First-principles data

* fluorinated monoclinic HfO2(-111), with 18.3 F per nm², one impact of a neutral 5 eV F atom, incident along the normal, on a line that passes 1.14 Å from F 1.0 Å above the top and 1.30 Å from Hf 0.5 Å below the top, slab at 0 K: r2SCAN molecular dynamics (remark: not checked against measurements; one trajectory, not a mean) relaxed depth of the F that stays (below the host's highest atom, negative above it) -1.1 Å, number of the slab's bonds left broken (between the atoms that remain, after relaxing) 0.00
* adsorbate-free buckled-dimer Si(100)-p(2×2) surface, one impact of a neutral 5 eV F atom, incident along the normal, on a line that passes 1.79 Å from Si at the top and 0.84 Å from Si 1.4 Å below the top, slab at 0 K: r2SCAN molecular dynamics (remark: not checked against measurements; one trajectory, not a mean) relaxed depth of the F that stays (below the host's highest atom, negative above it) 2.5 Å, number of the slab's bonds left broken (between the atoms that remain, after relaxing) 1, number of new bonds in the slab (between the atoms that remain, after relaxing) 2